DFT results

[r2SCAN] YScGa4 (Imm2), (011) surface: surface energy = 1.1 J/m2
[r2SCAN+rVV10] tetragonal La5 N4 O1 (#87), (310) facet: surface energy = 0.9 J/m2
[r2SCAN] LaMn2Ni3 (Cmmm), (100) surface: surface energy = 1.5 J/m2
[r2SCAN] monoclinic Ag1 Cs1 S3 Zr1 (#11), (110) facet: surface energy = 0.4 J/m2
[r2SCAN] orthorhombic Hf1 P1 V1 (#62), (001) facet: surface energy = 2.5 J/m2
[r2SCAN] Ag2O (Ibam), (130) surface: surface energy = 0.7 J/m2
[PBEsol] PtInSi4P3 (P1), (11-1) surface (remark: may be polar): surface energy = 1.0 J/m2
[r2SCAN] Hf3GaN (Cmcm), (001) surface: surface energy = 2.2 J/m2
[r2SCAN] RbLi6(BO3)2F (Pnma), (010) surface, another cut: surface energy = 0.5 J/m2
[PBEsol] hexagonal Bi1 Hf2 (#194), (10-12) facet: surface energy = 1.2 J/m2
[r2SCAN] Zn2Ga7As9 (Imm2), (100) surface: surface energy = 0.7 J/m2
[r2SCAN+rVV10] ordered chalcopyrite zinc tin phosphide, (116) facet: surface energy = 1.1 J/m2
[r2SCAN] KCN (Pmmn), (101) surface: surface energy = 0.1 J/m2
[r2SCAN] CrVO4-type vanadium(III) phosphate (#63), (011) facet: surface energy = 1.1 J/m2
[r2SCAN] monoclinic Os1 P4 Si2 (#4), (101) facet (remark: may be polar): surface energy = 1.3 J/m2
[r2SCAN] Ti3TaIr2O (Fd-3m), (100) surface: surface energy = 2.5 J/m2